First-principles data

[DFT-LDA] Ca2Al4SeS7 in Pm (remark: doubtful: it includes the strain energy of another functional's geometry): energy relative to the composition-weighted average of CaAl2Se4 and CaAl2S4 in their Cccm forms = 4.956 meV/atom